Calculated properties

r2SCAN+rVV10 run on amorphous HfO2 with 6.7 OH per nm², Si atom (bonded to 3 H and Cl, and to O of the surface) of intact adsorbed SiH3Cl, coverage 0.84 per nm² (remark: one small patch, and a learned potential made the glass; at best metastable, as a reacted form is lower) finished: shortest bond length Si-H = 1.46 Å, longest bond length Si-H = 1.50 Å, bond length Si-Cl = 2.28 Å, bond length Si-O (to the surface) = 1.87 Å, height above the adsorbate-free surface's top heavy atom = -1.6 Å
r2SCAN+rVV10 run on bare Mo(110), Si atom (bonded to 3 H and N, and to 2 Mo of the surface) of intact adsorbed SiH3(NMe2), coverage 0.89 per nm² (remark: at best metastable, as a reacted form is lower) finished: shortest bond length Si-H = 1.49 Å, longest bond length Si-H = 1.71 Å, bond length Si-N = 1.84 Å, bond length Si-Mo (to the surface) = 2.54 Å, height above the adsorbate-free surface's top heavy atom = 2.0 Å
r2SCAN+rVV10 run on uncovered (110) face of copper, Si atom (in SiH3; bonded to 3 H, and to 5 Cu of the surface) of the adsorbed product of the step SiH4 → SiH3* + H*, 0.93 nm⁻² coverage (remark: the product may have lower forms) finished: shortest bond length Si-H = 1.49 Å, longest bond length Si-H = 1.63 Å, shortest bond length Si-Cu (to the surface) = 2.36 Å, longest bond length Si-Cu (to the surface) = 2.67 Å, height above the adsorbate-free surface's top heavy atom = 1.2 Å
r2SCAN+rVV10 run on bare (010) face of beta-Ga2O3, Si atom (in H8NSi3; bonded to 3 H and N; Si-N 1.84 Å) of reacted trisilylamine (split into H8NSi3 (on Ga and O) and H (on Ga)), 0.73 nm⁻² coverage (remark: the surface is metastable, as it has a lower form; other products may be lower) finished: shortest bond length Si-H = 1.47 Å, longest bond length Si-H = 1.49 Å, height above the adsorbate-free surface's top heavy atom = 2.7 Å